[PET-OMat-S (machine-learned potential)] monoclinic Au₈Ag₃ [C2/m, No. 12]: bulk modulus B = 123 GPa
[r2SCAN-L] monoclinic C₄H₁₁NO₂ [P2₁/c, No. 14]: me* = 1.16 m₀
[DFT (r2SCAN)] C54 TiGe₂, +3% axial strain along [010] at fixed cross-section: DOS near EF (about ±0.2 eV) = 0.350 states/eV per atom, ΔE vs. the undeformed cell = 9.188 meV atom⁻¹, uniaxial normal stress (compression negative) = 6.192 GPa
[DFT (PBEsol)] tetragonal Zr₄CrCN₄ [I4mm, No. 107] (remark: doubtful): ΔHf = -1.5 eV atom⁻¹
[PET-OMat-S (machine-learned potential)] tetragonal ScTi₃P₂ [I4mm, No. 107]: lowest zone-centre optic mode frequency (negative when imaginary) = 169.1 cm^-1
[DFT (PBEsol)] tetragonal ZrTiPd₂Si₂ [P-4m2, No. 115], P-4m2 ordering, 67% unlike pairs: DOS near EF (about ±0.4 eV) = 0.831 states/eV per atom, total energy with respect to the P-4m2 configuration with 100% unlike-atom pairs = 396.7 meV atom⁻¹
[MACE-MPA-0 (machine-learned potential)] tetragonal FeCo₃ [P4/mmm, No. 123]: volume per atom = 11 Å^3/atom
[SG4] cubic Mo [Im-3m, No. 229], +2.4% axial strain along [001] at fixed cross-section (remark: doubtful): ΔE vs. the undeformed cell = 13.10 meV atom⁻¹